First-principles data

ZnAl2SeTe3 (space group P1, No. 1), neutral selenium-on-aluminum antisite (Se_Al) (site 1 of 2), relative to the pure elements, supercell of 35 atoms by r2SCAN+D3(BJ) (remark: doubtful: it includes the strain energy of another functional's geometry) => ΔEf 3.3 eV
TiWPt2Si4 (space group P4/mmm, No. 123), vanadium atom occupying a titanium lattice site, 1 out of 4 by PBEsol => DOS within ~0.4 eV of EF 0.520 states/eV per atom, spin polarisation near the Fermi level 2.71 %, total spin moment per cell 1.057 μB, largest single-site spin moment (m_max) 0.595 μB
RhCo2Al3 (space group P4/mmm), (110) surface, 8.2 Å film by BEEF-vdW => DOS within ~0.2 eV of EF 0.571 states/eV per atom, spin polarisation near the Fermi level -15.37 %, largest single-site spin moment (m_max) 0.307 μB
nickel polonide (NiPo) (space group P6_3/mmc, No. 194), (10-10) surface, thickness t = 7.2 Å by r2SCAN => nearest-neighbor distance averaged over all atoms 2.638 Å, extent of the slab's atomic coordinates along the surface normal 5.842 Å, smallest interatomic separation 2.562 Å
Ga7AlP6As2 (space group Cmm2) by M08-HX => computed largest energy gap near the Fermi level 3.823 eV, computed energy gap between occupied and unoccupied states 3.823 eV
Hf2NbSe2Te4 (space group P3m1, No. 156) by rVV10 => DOS within ~0.4 eV of EF 0.389 states/eV per atom
L12 Ni3Ge (space group Pm-3m, No. 221), ruthenium atom occupying a germanium lattice site (Ru_Ge), 1 out of 8 by r2SCAN+rVV10 => substitution energy E_sub 2.2 eV
SnTaNbO6 (space group Cm), (010) surface, 7.7 Å film by HSE06 => computed min. direct gap 3.817 eV
TaPd2 (space group Immm), Ti substituting for Ta, 1 in 9 by r2SCAN+SOC => DOS within ~0.4 eV of EF 0.567 states/eV per atom
BaPtAuBi2 (space group P21/m) by PBEsol => elastic Debye temperature θD 153.9 K
(100)-oriented PdTl2Br2Cl4 surface (space group I4/mmm, No. 139), thickness t = 10.4 Å by HSE06 => computed min. direct gap 1.817 eV
Sc4Zr5 (space group I4/mmm), Mo substituting for Zr (next to 4 Sc and 8 Zr), 1 in 15 by r2SCAN => DOS within ~0.4 eV of EF 1.367 states/eV per atom
Sr2MgIn7 (space group P-4m2, No. 115), tin atom occupying an indium lattice site (Sn_In) (site 2 of 5), 1 out of 28 by r2SCAN => substitution energy E_sub 0.4 eV
La2RhBi4 (space group P-4m2, No. 115), silicon atom occupying a bismuth lattice site (Si_Bi) (site 2 of 3), 1 out of 16 by r2SCAN+SOC (remark: doubtful: it includes the strain energy of another functional's geometry) => substitution energy E_sub 1.4 eV
Y2AuSi2, (100)-oriented film, film thickness ~10 Å, plane indexed on the ordered lattice by BLYP => computed band gap Eg 0.0 eV
CoSb2O3Br2, chlorine atom occupying an oxygen lattice site (Cl_O) (site 2 of 2) in a sheet, 1 out of 12 by PBEsol (remark: not the ground state) => work function Φ 4.2 eV
CrFe4Al6 (space group Immm) by PBEsol => net spin moment 0.5 μB per atom
ordered Hf0.5Ti0.5PdGe2 (space group P4mm, No. 99) by LDA => DOS within ~0.4 eV of EF 0.578 states/eV per atom
(110)-oriented Ti2Pt2InBi surface (space group I-42d, No. 122), thickness t = 4.4 Å by r2SCAN => conduction band minimum below the vacuum level 4.1 eV
V2NiCu (space group P4/mmm), (110) surface, 8.8 Å film by HSE06 => computed band gap Eg 0.0 eV
NdPdPb2 (space group Cmcm, No. 63) by PET-OMat-S (machine-learned potential) => enthalpy of formation -0.4 eV/atom
RuRhCoAl (space group P3m1), neutral Al-on-Ru antisite, 36-atom cell, from the pure elements by PBEsol => ΔEf -0.6 eV
LuBi3O6 (space group R-3), Cd substituting for Lu (site 1 of 2), 1 in 4 by PBEsol => lattice parameter a 10.13 Å, c-axis length 11.13 Å, doped-site bond distance d_avg, averaged over the 6 nearest neighbours 2.310 Å, lattice volume change on a per-atom basis 0.712 %
fergusonite lutetium niobate (space group C2/c, No. 15), germanium atom occupying a niobium lattice site (Ge_Nb), 1 out of 4 by r2SCAN => lattice parameter a 7.351 Å, b lattice parameter 10.78 Å, c-axis length 5.164 Å, doped-site bond distance d_avg, averaged over the 4 nearest neighbours 1.782 Å, lattice volume change on a per-atom basis -1.091 %